Simulation summary

* Ta9Nb4O10 in P4/mmm: Meep, on r2SCAN contrast of the mask's dense lines 95.3 %, mask's difference in best focus between two pitches 6.9 nm
* δ-AuSn: Meep, on r2SCAN contrast of the mask's dense lines 93.4 %, mask's difference in best focus between two pitches 14.2 nm
* ordered MnGe0.25Si0.75 in P2_1, monoclinic: Meep, on r2SCAN contrast of the mask's dense lines 95.2 %, mask's difference in best focus between two pitches 4.6 nm
* CsCl-type AlRu: Meep, on r2SCAN contrast of the mask's dense lines 99.9 %, mask's difference in best focus between two pitches 15.8 nm
* Pt2TiZn in Fm-3m, cubic: Meep, on r2SCAN contrast of the mask's dense lines 92.7 %, mask's difference in best focus between two pitches 10.7 nm
* MoReSi2 in P4mm, tetragonal: Meep, on r2SCAN contrast of the mask's dense lines 96.9 %, mask's difference in best focus between two pitches 5.4 nm
* AlB2Re2 in Cmmm, orthorhombic: Meep, on r2SCAN+rVV10 contrast of the mask's dense lines 98.1 %, mask's difference in best focus between two pitches 6.5 nm
* BiLa6Se7 in R3, rhombohedral: Meep, on r2SCAN contrast of the mask's dense lines 94.4 %, mask's difference in best focus between two pitches 7.6 nm
* Cu3LaO7Sr2 in Pmmm, orthorhombic: Meep, on r2SCAN contrast of the mask's dense lines 99.9 %, mask's difference in best focus between two pitches 16.5 nm
* B4OsRe in Pmma, orthorhombic: Meep, on r2SCAN contrast of the mask's dense lines 95.9 %, mask's difference in best focus between two pitches 4.8 nm
* BaOs2Si2 in Fddd, orthorhombic: Meep, on r2SCAN contrast of the mask's dense lines 97.0 %, mask's difference in best focus between two pitches 5.1 nm
* Al3Ge2Os2W in P4/mmm, tetragonal: Meep, on r2SCAN contrast of the mask's dense lines 94.9 %, mask's difference in best focus between two pitches 5.0 nm
* Ru2TiSb in I4/mmm: Meep, on r2SCAN+rVV10 contrast of the mask's dense lines 95.5 %, mask's difference in best focus between two pitches 6.5 nm
* m-Al13Co4 in C2/m, monoclinic: Meep, on r2SCAN contrast of the mask's dense lines 91.3 %, mask's difference in best focus between two pitches 13.6 nm
* CuSe8Ta4 in F-43m, cubic: Meep, on r2SCAN contrast of the mask's dense lines 95.5 %, mask's difference in best focus between two pitches 5.3 nm
* B4HfRe in Pbam, orthorhombic: Meep, on r2SCAN contrast of the mask's dense lines 97.4 %, mask's difference in best focus between two pitches 5.4 nm
* Ir2PrSi2 in Pnma, orthorhombic: Meep, on r2SCAN contrast of the mask's dense lines 96.1 %, mask's difference in best focus between two pitches 6.2 nm
* DyTa4Hg5 in Cmmm: Meep, on r2SCAN contrast of the mask's dense lines 92.3 %, mask's difference in best focus between two pitches 11.6 nm
* AgSn2Sb3 in Cc: Meep, on r2SCAN+rVV10 contrast of the mask's dense lines 93.0 %, mask's difference in best focus between two pitches 14.7 nm
* Cu3O7PbTi2 in P6_3/mcm, hexagonal: Meep, on r2SCAN contrast of the mask's dense lines 99.7 %, mask's difference in best focus between two pitches 7.5 nm
* CuO2Pd in Pmmm, orthorhombic: Meep, on r2SCAN contrast of the mask's dense lines 98.2 %, mask's difference in best focus between two pitches 6.0 nm
* BiLa6S7 in R3, rhombohedral: Meep, on r2SCAN contrast of the mask's dense lines 96.5 %, mask's difference in best focus between two pitches 5.9 nm
* AlB2 in R-3m, rhombohedral: Meep, on r2SCAN contrast of the mask's dense lines 98.6 %, mask's difference in best focus between two pitches 6.5 nm
* BiTa3 in P4/nmm, tetragonal: Meep, on r2SCAN contrast of the mask's dense lines 91.8 %, mask's difference in best focus between two pitches 9.6 nm